DFT results

RuNF$_{2}$ (space group #15) by r2SCAN+rVV10 → formation energy per atom -1.3 eV per atom
TaAl$_{3}$Y$_{2}$Sr$_{2}$O$_{12}$ (space group #7) by r²SCAN → formation energy per atom -3.4 eV per atom
MnTi$_{6}$Ge (space group #115) by r²SCAN → formation energy per atom -0.2 eV per atom
VSr$_{5}$Sb$_{4}$ (space group #1) by r²SCAN → formation energy per atom -1.1 eV per atom
GeAs$_{2}$S$_{5}$ (space group #14) by r2SCAN+rVV10 → formation energy per atom -0.3 eV per atom
V$_{2}$SiO$_{4}$ (space group #70) by r2SCAN+U → formation energy per atom -2.5 eV per atom
Ga$_{2}$Fe$_{2}$Te$_{5}$ (space group #5) by r2SCAN+rVV10 → formation energy per atom -0.2 eV per atom
Al$_{4}$CaAs$_{4}$S (space group #156) by r²SCAN → formation energy per atom -1.0 eV per atom